Calculated properties

compound, space group, system, functional, remark, result
Fe3B2, No. 127, "(101) facet, 7.5 Å film", DFT-PBEsol, -, specific surface energy 3.23 J/m²
Mg3Zn4O7, No. 44, "substitutional nitrogen impurity at the oxygen site (site 4 of 4), 1 in 14", DFT-PBEsol, -, net μ_spin per cell 1 μ_B; highest spin moment of any atom 0.485 μ_B
V2CoNiSi2, P-4m2, "neutral Co-on-Si antisite, 24-atom cell", DFT-PBEsol, doubtful, net μ_spin per cell 1.028 μ_B; highest spin moment of any atom 1.166 μ_B
Ag2In2STe3, No. 5, "substitutional selenium impurity at the sulfur site, 1 in 4", hybrid DFT (HSE06), -, calculated widest gap in the density of states around EF 1.016 eV; calculated energy of the lowest unoccupied state relative to the highest occupied state 1.016 eV
GeS2, Fdd2, "C substituting for S (site 1 of 3), 1 in 24", hybrid DFT (HSE06), -, substitutional energy 4.82 eV
IrSn2, No. 225, "(311) facet, 9.6 Å film", DFT (r2SCAN), -, mean nearest-neighbour distance 2.676 angstrom; film thickness (nucleus to nucleus) 8.571 angstrom; shortest interatomic distance d_min 2.611 angstrom
ruthenium(IV) oxide, No. 205, -, revTPSS, -, density of states within about 0.4 eV of the Fermi energy 0.537 states/eV per atom
Ba4SiGeTe8, No. 6, -, DFT-PBEsol, -, directional harmonic mean hole mass ⟨1/mh*⟩⁻¹ 0.245 m₀; highest zone-center phonon frequency of the computed cell 353.2 1/cm; Ba2SiTe4–Ba2GeTe4 mixing energy (P21/m endmembers as reference) 0.656 meV atom⁻¹